DFT results

SnO2 glass, one Ar atom, lowest-energy interstitial site of one cell, centre 2.3 Å from the nearest pristine host atom, shortest contact with the host Ar···O 2.60 Å, static configuration / r2SCAN+rVV10 (remark: a learned potential made the glass) / atoms-in-molecules (AIM) charge on argon -0.02 e / Δr_max of the host atoms 0.38 Å / E_strain (glass) 0.38 eV
fcc Ir Σ3(112)[1-10] symmetric tilt GB with C solute, interstitial site, solute coverage 5.52 atoms/nm² / r2SCAN + Landauer transport (remark: this method missed its lab check on pure metals' clean boundaries; the solute changed the boundary's structure; may not be converged) / solute-induced increase in specific grain boundary resistance 0.034 fΩ m² / RA 0.609 fΩ m² / mean electron reflectance 54.9 % / areal Landauer conductance 0.9024 ×10¹⁵ S/m²
β-Ga2O3 (C2/m) with Re on 4.17% of the Ga sites (1.6×10²¹ cm⁻³), periodic array of neutral dopants, site beside 6 O, at the undoped r2SCAN lattice, site symmetry m, no spin-orbit coupling / r²SCAN (remark: not checked against measurements; dopant states pin the Fermi level, so the carrier count is an estimate) / net magnetisation per impurity atom 2.2 μB / magnetisation projected onto the Re atom 1.80 μB / spin moment on the atoms adjacent to Re 0.16 μB
MoP (P-6m2, hexagonal), C bound to the P vacancy, 6-fold Mo-coordinated C, relative to the defect-free host, chemical potentials of diamond and pure P / RPBE on rescaled r2SCAN geometries (remark: not checked against measurements) / energy of solution ΔE_sol (ZPE not included) 2.13 eV
reaction Ru(EtCp)2* → Ru(EtCp)* + (EtCp)* on Al-terminated RuAl(100) precovered with 14.9 Al per nm², in-plane cell area 1.61 nm² / harmonic transition-state theory on r2SCAN+rVV10//rev-vdW-DF2 (remark: the same calculation in rev-vdW-DF2 missed its lab check on clean surfaces' barriers; the barrier may be too high, as the path starts above the reactants' lowest state; the layer is metastable; the path may rise further; only an estimate, as no saddle converged; may be too fast, as any rise to the separated fragments isn't counted) / log₁₀ of the forward rate constant kf (s⁻¹) at 200 °C -13.5 / log₁₀ of the forward rate constant kf (s⁻¹) at 300 °C -8.8 / log₁₀ of the forward rate constant kf (s⁻¹) at 400 °C -5.5 / log10 of the fraction of gas-phase collisions with the surface that lead to reaction at 300 °C -18.2
reaction (CH3)2NNH2* → N(CH3)2* + NH2* on Ru(0001) precovered with 1.3 cod per nm², 1.59 nm² cell, cod: 1,5-cyclooctadiene / r2SCAN+rVV10//rev-vdW-DF2 (remark: the same calculation in rev-vdW-DF2 missed its lab check on clean surfaces' barriers; the clean surface's cell may differ in width) / difference in gas-referenced transition-state energy between the covered and clean surfaces (covered − clean) 0.37 eV
rutile TiO2 (P42/mnm), Al on Ti's site next to F on O's site, charge -1, spin 1/2, about C1 symmetry, nucleus: Ti with 6 O at 1.92 to 2.00 Å, 3.57 Å from the atom with the most spin, mean of 2 alike / DD-PBE0 on HSE06 geometries / Voronoi spin population of the atom 0.022 electrons
GaAs (F-43m, cubic), C substituting for Ga at the Ga-core 60° perfect dislocation, Burgers vector 1/2⟨110⟩, line along ⟨110⟩, glide plane (111), core structure: glide set, with a 5/7 ring and a single period, one defect per 16.0 Å of line / dielectric-dependent r2SCAN hybrid on r2SCAN geometries (remark: the same calculation in r2SCAN missed its lab check in Si) / binding energy to the dislocation (positive = attractive) for a mid-gap Fermi level, charge state 0 at the core and +1 in the bulk 2.01 eV